DFT results

* alpha-aluminum oxide in R-3c, #167, complex of C incorporated on the Al sublattice and Si incorporated on the Al sublattice (C_Al–Si_Al): HSE (remark: C_Al–Si_Al(-4) can rearrange into a lower defect; C_Al–Si_Al(-4) has rearranged away from the named sites; the host may rearrange around C_Al–Si_Al(-4); C_Al–Si_Al(-4) may not be converged; the host may rearrange around C_Al(-3); some electrons of Si_Al(-3) may be the host's own) E_b (isolated defects minus complex) for E_F at the CBM 2.37 eV
* HZO (HfZrO4) in Pc, #7, complex of Ti incorporated on the Hf sublattice and Y incorporated on the Zr sublattice (Ti_Hf–Y_Zr), modeled as an ordered alloy: PBE0 (remark: the host may rearrange around Ti_Hf–Y_Zr(+1)) E_b (isolated defects minus complex) for Ti_Hf^{•} + Y_Zr^{×} → (Ti_Hf-Y_Zr)^{•} 0.36 eV
* rutile GeO2 in P42/mnm, Sb on Ge's site next to a vacancy of Ge: HSE (remark: v_Ge can rearrange into a lower defect) E_b (isolated defects minus complex) for Sb_Ge^{•} + V_Ge′′′ → (Sb_Ge-V_Ge)′′ 1.72 eV
* polar orthorhombic hafnia in Pca21, #29, complex of La incorporated on the Hf sublattice and Zr incorporated on the Hf sublattice (La_Hf–Zr_Hf): HSE (remark: the host may rearrange around La_Hf–Zr_Hf(+2); the host may rearrange around La_Hf(+2)) E_b (isolated defects minus complex) for Fermi level at the host's own trapped hole's level 0.01 eV
* InGaZnO4 in P2/m, Sn on In's site next to interstitial F, an ordered alloy: HSE (remark: Sn_In–F_i(0) is lower with its parts further apart; Sn_In–F_i can rearrange into a lower defect; F_i can rearrange into a lower defect) E_b (isolated defects minus complex) for Sn_In^{•} + F_i′ → (Sn_In-F_i)^{×} 0.20 eV
* low quartz (silica), complex of a Si vacancy and a Li interstitial (V_Si–Li_i): r²SCAN (remark: the atom fills the vacancy; v_Si–Li_i(-3) may not be converged; v_Si(-4) may not be converged) E_b (isolated defects minus complex) for V_Si′′′′ + Li_i^{•} → (V_Si-Li_i)′′′ 5.87 eV
* boron nitride (BN) in F-43m, #216, complex of a B vacancy and a H interstitial (V_B–H_i): PBE0 E_b (isolated defects minus complex) for V_B^{×} + H_i^{•} → (V_B-H_i)^{•} 3.62 eV, E_b (isolated defects minus complex) for V_B′ + H_i^{•} → (V_B-H_i)^{×} 5.50 eV, E_b (isolated defects minus complex) for V_B′′ + H_i^{•} → (V_B-H_i)′ 6.46 eV
* wurtzite GaN in P63mc, Li on Ga's site next to Sc on Ga's site: r²SCAN E_b (isolated defects minus complex) for Li_Ga^{×} + Sc_Ga^{×} → (Li_Ga-Sc_Ga)^{×} 0.05 eV, E_b (isolated defects minus complex) for Li_Ga′ + Sc_Ga^{×} → (Li_Ga-Sc_Ga)′ 0.07 eV, E_b (isolated defects minus complex) for Li_Ga′′ + Sc_Ga^{×} → (Li_Ga-Sc_Ga)′′ 0.10 eV